Computed values

Au2B (P63/mmc, hexagonal), with the lattice vectors of Pt2B by r²SCAN => phonon-limited resistivity at 300 K 9.9 μΩ cm
Ag4As3Ba2Ca2P (Cm, monoclinic) by optB88-vdW (remark: doubtful: it includes the strain energy of another functional's geometry) => energy of mixing from BaCaAg2As2 and BaCaAg2P2 in the P-3m1 structure 2.345 meV/atom
S3SeSr4 (Pm-3m, cubic) by PET-OMAD-S (machine-learned potential) (remark: without LO-TO splitting) => top optical phonon 196 cm-1
C2V2W (R3m, rhombohedral) by PET-OMat-S (machine-learned potential) => energy of formation -0.38 eV/atom
Pt2SSe5Ta (P3m1, trigonal), under 3 GPa pressure by r2SCAN+D3(BJ) => lattice constant a 3.597 Å, lattice constant c 16.02 Å, density 9.232 g/cm³, mean distance to the nearest neighbour 2.501 Å, shortest distance from S to its first shell of neighbours 2.399 Å, longest distance from S to its first shell of neighbours 2.399 Å
CsF6PRb2 (R3, rhombohedral) by CAM-B3LYP => lowest optical phonon at the zone centre (negative if imaginary) 49.41 cm⁻¹
Cd3GeI8 (R-3m), +1% biaxial strain in the (0001) plane, other dimensions held by HISS => calculated band gap 2.82 eV
AgAl2CuSe4 (I-42m, tetragonal) by GGA-PBEsol (remark: doubtful) => static permittivity 10.3
AsCaP3Pd2 (Imm2, orthorhombic), biaxially strained by +2.4% in the (001) plane, cell otherwise fixed by r²SCAN (remark: without LO-TO splitting) => top optical phonon 464 cm-1
GaMgTaZn (I-4m2, tetragonal), with the lattice vectors of TaZnGaAl by r²SCAN => resistivity times mean free path, ρλ (in the basal plane) 12.95 10⁻¹⁶ Ω m², resistivity times mean free path, ρλ (along c) 8.635 10⁻¹⁶ Ω m²
Nb8Pd (I4/mmm, tetragonal) by LDA => calculated band gap 0.00 eV
B4N2PAs (Pmm2) by r²SCAN => energy of formation -0.14 eV/atom